Computed values

Calculations on Re(Mo) in tetragonal moly disilicide (MoSi2) in I4/mmm with PBEsol + defect scattering theory (remark: not checked against measurements; only the initial slope, as a whole at.% may add far less; may not be converged with the cell's size) yield a direction-averaged residual resistivity per atomic percent in the dilute limit of 14.5 μΩ cm per at.%.
Calculations on SiI4 on the Si-terminated PtSi(011) surface (axes b < a < c) with rev-vdW-DF2 (remark: a pose with a barely broken bond is lower; some starts fell apart, so it may be short-lived) yield a ΔZPVE on adsorption of 0.01 eV, a Bader charge on the adsorbate (net) of -0.02 e, an adsorption-induced work function shift Δφ for a surface area of 1.58 nm² per adsorbate of -0.16 eV and an ω_max of the adsorbate (harmonic) of 384 1/cm.
Calculations on a N2_i molecule in a-In-Ga-Zn-O at an In:Ga:Zn atomic ratio of 3:1:1 (vs. gas-phase N2, Fermi level set to the CB edge, site by a void, relaxed structure for q = 0: N2 molecule, zero metal coordination on each N) with DFT (r2SCAN) (remark: a learned potential made the glass; not checked against measurements; without dispersion; one site in one model) yield an E^f (q = 0) of 0.10 eV.
Calculations on the reaction MoCl5 → MoCl4* + Cl* at a full inhibitor layer of butylphosphonic acid (bound by BuPO3H2 → PC4H10O3* + ½ H2; 5.9 per nm²), less one molecule per cell, on bare Mo(110) (1.54 nm² cell, gas at 10 Pa) with transition-state theory on optB88-vdW//r2SCAN+rVV10 (remark: not checked against measurements; a product has no bond to the surface, and might desorb; an unconfirmed saddle; each molecule is taken to wait as the bound ion; the adsorbed precursor is ionized, so this holds only at about one per cell; the inhibitors move aside, over an unknown barrier; the product can fall back, so it assumes a further step that takes 1 s; the reference layer relaxed to a lower form; with estimated vibrations) yield a log10(r_net / s⁻¹) per site at 250 °C, competing reactions neglected of -4.7, a log10(r_net / s⁻¹) per site at 400 °C, competing reactions neglected of -3.9 and a log10(r_net / s⁻¹) per site at 550 °C, competing reactions neglected of -4.2.
With rev-vdW-DF2 with spin-orbit coupling, we obtain for a 5-layer stack of BN in Ab Ba Ac Cb Bc stacking (anion positions in capital letters, lowest atomic plane first) (remark: not checked against measurements) an average electrostatic potential at the atoms of layer 2 relative to those of layer 1 (layers numbered from the bottom) of 30.7 mV, an average electrostatic potential at the atoms of layer 3 relative to those of layer 2 (layers numbered from the bottom) of 139.7 mV, an average electrostatic potential at the atoms of layer 4 relative to those of layer 3 (layers numbered from the bottom) of 138.0 mV and an average electrostatic potential at the atoms of layer 5 relative to those of layer 4 (layers numbered from the bottom) of -24.3 mV.
Calculations on a single CO molecule on suspended graphene with a one-ring hexavacancy whose 6 edge carbons are substituted by oxygen (at the bottom of the physisorption potential well) with r2SCAN+rVV10 yield a O-C bond length in the molecule of 1.135 Å, a greatest distance by which a membrane atom is displaced of 0.02 Å and a net spin magnetisation of 0.00 μ_B.
Calculations on Al0.67Sc0.33N in the flat-layer P6_3/mmc-type hexagonal structure (planarity imposed), 8.33% of cation sites occupied by Ga (on a wurtzite-phase (0001) template at +3% epitaxial strain, single quasirandom Al28Sc16Ga4N48 supercell) with HSE06 on r2SCAN+rVV10 geometries (remark: not checked against measurements) yield a relative energy (wurtzite film = 0) of 84.2 meV per formula unit.
With DFT (PBEsol), we obtain for polar orthorhombic (Pca21) Hf0.5Zr0.5O2 with Be on 3.12% of the cation sites and compensating vacancies on 1.56% of the O sites ((001)-oriented film, ε = +2% (biaxial), one Zr16Hf15BeO63 special quasirandom structure, monodomain, x1 along the long cell axis, x3 along P referenced to fluorite) (remark: not checked against measurements) a C11 of 250 GPa, a C22 of 345 GPa, a C33 of 329 GPa, a C23 of 104 GPa, a C13 of 74 GPa and a C12 of 79 GPa.
Calculations on an O atom (in CH3O3S; bonded to S, and to In of the surface; one of 3 alike) of the adsorbed product of the step OH* + MeSO3H → O3SMe* + H2O on bixbyite (Ia-3) In2O3 with a hydroxylated (111) face carrying bridging OH at an areal density of 3.4 nm⁻² (areal coverage of 0.56 per square nanometer) with r2SCAN ΔSCF on r2SCAN+rVV10 geometries (remark: not checked against measurements; the product may have lower forms) yield an O 1s BE shift (ref. S-bonded O in MeSO3H gas) of -1.54 eV, an initial-state part of the O 1s shift (relative to O bonded to S in gaseous MeSO3H) of 0.08 eV and a final-state (screening) part of the O 1s shift (relative to O bonded to S in gaseous MeSO3H) of -1.62 eV.
With r2SCAN+rVV10//rev-vdW-DF2, we obtain for the release of one mole of GaCl2H gas from 1/2 mol of crystalline Ga2Cl4H2 (crystalline molecular solid, C2/c symmetry, primitive-cell Z = 2) (remark: the same calculation in rev-vdW-DF2 missed its lab check on differences between like compounds) an electronic energy change on sublimation (no vibrational terms) of 99.1 kJ mol⁻¹ and an enthalpy change on sublimation at 298 K of 93.7 kJ mol⁻¹.
With DFT (r2SCAN), we obtain for decohesion between adjacent (210) planes in cubic ruthenium monoaluminide (RuAl) in Pm-3m (cleavage between adjacent Ru and Al planes spaced 0.67 Å apart) (remark: r2SCAN probably overstates the clean faces' magnetism) an unrelaxed separation energy at an opening displacement of 1.4 Å of 3.893 J/m², an unrelaxed separation energy at an opening displacement of 1.9 Å of 4.711 J/m², an unrelaxed separation energy at an opening displacement of 2.6 Å of 5.301 J/m², an unrelaxed separation energy at an opening displacement of 3.6 Å of 5.608 J/m² and a decohesion energy for complete rigid separation of 5.708 J/m².
Calculations on the reaction CH3C(CH3)NC(CH3)N* → CH3C(CH2)NC(CH3)N* + H* on Al/Ni-terminated NiAl(110) with harmonic transition-state theory on r2SCAN+rVV10//rev-vdW-DF2 (remark: the same calculation in rev-vdW-DF2 missed its lab check on barriers) yield a log10 of the rate constant of the forward reaction in s⁻¹ at 200 °C of 6.7, a log10 of the rate constant of the forward reaction in s⁻¹ at 300 °C of 7.8, a log10 of the rate constant of the forward reaction in s⁻¹ at 400 °C of 8.6 and a log10 kb (s⁻¹ per site, unit coverages) at 300 °C of 6.5.